Calculated properties

## orthorhombic ZnAg<sub>2</sub>Sr<sub>3</sub>Ba<sub>3</sub> in Amm2
r²SCAN results
formation energy per atom: -0.09 eV/atom